- near-interfacial V_O defect with one H atom added, a-HfO2 on a-SiO2, 2.0 Å from interface 1 on the amorphous HfO2 side: HISS (remark: one site in one model; the glass itself may hold the carrier; includes a wider rearrangement of the stack; the same calculation in HSE06 missed its lab check) E(+1/-1) − EV, with EV of amorphous HfO2 5.42 eV, E(-1/-3) − EV, with EV of amorphous HfO2 5.68 eV